Simulation summary

ferroelectric strontium bismuth tantalate, Si-for-Bi substitution (Si<sub>Bi</sub>) / DD-RSH-CAM / d<sub>NN</sub>(Si–O) at q = +1: 1.61 Å / displacement of Si from the lattice site in charge state +1: 1.89 Å